DFT results

| Crystal | Case | Functional | Remark | Result |
|---|---|---|---|---|
| amorphous Ga-Zn oxide (Ga:Zn = 1:1) | Zn atom (bonded to 5 O at 1.97 to 2.22 Å), defect-free, quenched sample 4 | LAK on r²SCAN geometries | such values missed their lab check; a learned potential made the glass | quadrupole coupling C_Q of ⁶⁷Zn -14.3 MHz |
| a-In–Ga–Zn–O with cation ratio In:Ga:Zn = 1:1:2 | Zn atom (bonded to 4 O; 2.47 Å from the defect) at interstitial H (charge -1; as a hydroxyl; nearest metals Zn at 2.5 Å, Zn at 2.6 Å, Zn at 2.6 Å, Zn at 2.6 Å and In at 2.7 Å) | LAK on r²SCAN geometries | such values missed their lab check; a learned potential made the glass; it may ionize in a larger cell; metals trap two of the electrons, and in HSE06 such forms are almost never as stable as charge +1; includes a lasting rearrangement of the glass; the sign means little, as η is near 1 | quadrupole coupling C_Q of ⁶⁷Zn 24.4 MHz |
| a-In–Ga–Zn–O with cation ratio In:Ga:Zn = 2:3:1 | Zn atom (bonded to 5 O at 2.01 to 2.19 Å), quenched, defect-free, sample ID 3 | LAK on r²SCAN geometries | such values missed their lab check; a learned potential made the glass | quadrupole coupling C_Q of ⁶⁷Zn -9.6 MHz |
| a-In–Ga–Zn–O with cation ratio In:Ga:Zn = 2:1:3 | Zn atom (bonded to 4 O at 1.93 to 2.16 Å) (the lower in coupling of 2 such), quenched, defect-free, sample ID 6 | LAK on r²SCAN geometries | such values missed their lab check; a learned potential made the glass | quadrupole coupling C_Q of ⁶⁷Zn -19.5 MHz |
| amorphous Ga-Zn oxide (Ga:Zn = 5:1) | Zn atom (bonded to 4 O at 1.92 to 2.13 Å), defect-free, quenched sample 6 | LAK on r²SCAN geometries | such values missed their lab check; a learned potential made the glass | quadrupole coupling C_Q of ⁶⁷Zn 23.9 MHz |
| a-In–Ga–Zn–O with cation ratio In:Ga:Zn = 5:1:3 | Zn atom (bonded to 4 O; 2.18 Å from the defect) at an O vacancy (charge +2; the missing O was bonded to 3 In and 1 Zn; nearest metals Zn at 2.2 Å, In at 2.4 Å, In at 2.5 Å, In at 2.6 Å and In at 3.0 Å) | LAK on r²SCAN geometries | such values missed their lab check; a learned potential made the glass | quadrupole coupling C_Q of ⁶⁷Zn 45.3 MHz |
| amorphous In-Zn oxide (In:Zn = 1:3) | Zn atom (bonded to 4 O; 3.76 Å from the defect) at an O vacancy (charge +2; the missing O was bonded to 4 Zn; nearest metals Zn at 1.9 Å, Zn at 2.1 Å, Zn at 2.4 Å, Zn at 2.9 Å and Zn at 2.9 Å) | HSE06 on r²SCAN geometries | such values missed their lab check; a learned potential made the glass | quadrupole coupling C_Q of ⁶⁷Zn -12.9 MHz |
| a-In–Ga–Zn–O with cation ratio In:Ga:Zn = 5:1:6 | Zn atom (bonded to 5 O at 1.98 to 2.47 Å), quenched, defect-free, sample ID 6 | r²SCAN with semicore states | such values missed their lab check; a learned potential made the glass | quadrupole coupling C_Q of ⁶⁷Zn -23.5 MHz |
| amorphous Ga-Zn-O with Ga:Zn = 1:5 | Zn atom (bonded to 5 O; 3.39 Å from the defect) at interstitial H (charge -1; as H on metal; nearest metals Zn at 1.6 Å, Zn at 1.8 Å, Zn at 3.0 Å, Zn at 3.0 Å and Zn at 3.2 Å) | LAK on r²SCAN geometries | such values missed their lab check; a learned potential made the glass; usually not the lowest form at this charge | quadrupole coupling C_Q of ⁶⁷Zn 18.3 MHz |
| amorphous In-Zn-O with In:Zn = 1:1 | Zn atom (bonded to 4 O; 3.74 Å from the defect) at an O vacancy holding one H (charge -1; as H on metal; the missing O was bonded to 1 In and 2 Zn; nearest metals Zn at 1.7 Å, Zn at 1.9 Å, In at 2.1 Å, Zn at 3.3 Å and Zn at 3.5 Å) | LAK on r²SCAN geometries | such values missed their lab check; a learned potential made the glass; it may ionize in a larger cell; metals trap two of the electrons, and in HSE06 such forms are almost never as stable as charge +1 | quadrupole coupling C_Q of ⁶⁷Zn 26.6 MHz |
| amorphous Ga-Zn-O with Ga:Zn = 1:2 | Zn atom (with a share of the trapped electrons; neighbours O at 1.88 and 1.99 Å; nearest metal Zn at 2.40 Å; 1.77 Å from the defect) at an O vacancy holding one H (charge -1; as H on metal; the missing O was bonded to 1 Ga and 3 Zn; nearest metals Zn at 1.8 Å, Zn at 1.9 Å, Zn at 1.9 Å, Ga at 2.3 Å and Zn at 3.2 Å) | r²SCAN | such values missed their lab check; a learned potential made the glass; metals trap two of the electrons, and in HSE06 such forms are almost never as stable as charge +1 | quadrupole coupling C_Q of ⁶⁷Zn 38.9 MHz; field-gradient asymmetry η 0.35 |
| a-In–Ga–Zn–O with cation ratio In:Ga:Zn = 1:3:6 | Zn atom (bonded to 4 O; 3.73 Å from the defect) at an O vacancy holding one H (charge -1; as H on metal; the missing O was bonded to 1 Ga and 2 Zn; nearest metals Ga at 1.8 Å, Zn at 1.9 Å, Zn at 2.5 Å, Ga at 2.9 Å and Zn at 3.4 Å) | HSE06 on r²SCAN geometries | such values missed their lab check; a learned potential made the glass; it may ionize in a larger cell; metals trap two of the electrons, and in HSE06 such forms are almost never as stable as charge +1 | quadrupole coupling C_Q of ⁶⁷Zn -17.1 MHz |
| amorphous In-Zn-O with In:Zn = 2:1 | Zn atom (bonded to 5 O; to 4 O without the defect; 2.28 Å from the defect) at interstitial H (charge +1; as a hydroxyl; nearest metals Zn at 2.3 Å, Zn at 2.4 Å, In at 2.7 Å, Zn at 2.9 Å and In at 2.9 Å) | r²SCAN | such values missed their lab check; a learned potential made the glass | quadrupole coupling C_Q of ⁶⁷Zn -11.8 MHz; field-gradient asymmetry η 0.20 |
| a-InGaZnO4 (cooling rate 3 K/ps) | Zn atom (bonded to 4 O; to 5 O without the defect; 3.81 Å from the defect) at an O vacancy with one H 2.1 Å away (charge -1; as H on metal; the missing O was bonded to 2 In, 1 Ga and 1 Zn; the metals nearest to the vacant site are In at 1.3 Å, In at 2.1 Å, Ga at 2.3 Å, Zn at 2.7 Å and Ga at 3.4 Å) | LAK on r²SCAN geometries | such values missed their lab check; a learned potential made the glass; metals trap two of the electrons, and in HSE06 such forms are almost never as stable as charge +1 | quadrupole coupling C_Q of ⁶⁷Zn -23.7 MHz |
| amorphous In-Ga-Zn oxide (In:Ga:Zn = 10:1:1) | Zn atom (neighbours O at 1.81, 1.88 and 1.98 Å; nearest metal In at 2.94 Å; 2.48 Å from the defect) at an O vacancy (charge +2; the missing O was bonded to 2 In and 1 Zn; nearest metals In at 2.4 Å, Zn at 2.5 Å, In at 2.6 Å, In at 3.3 Å and In at 3.6 Å) | LAK on r²SCAN geometries | such values missed their lab check; a learned potential made the glass; the structure isn't a minimum in HSE06; includes a lasting rearrangement of the glass | quadrupole coupling C_Q of ⁶⁷Zn 50.5 MHz; field-gradient asymmetry η 0.73 |
| amorphous In-Ga-Zn oxide (In:Ga:Zn = 1:1:4) | Zn atom (bonded to 4 O; 3.70 Å from the defect) at an O vacancy holding two H (charge +2; as one H on metal and a hydroxyl; the missing O was bonded to 1 In, 1 Ga and 2 Zn; nearest metals Ga at 1.9 Å, Zn at 2.0 Å, In at 2.6 Å, Ga at 3.3 Å and Zn at 3.5 Å) | HSE06 on r²SCAN geometries | such values missed their lab check; a learned potential made the glass; the structure isn't a minimum in HSE06 | quadrupole coupling C_Q of ⁶⁷Zn 36.5 MHz |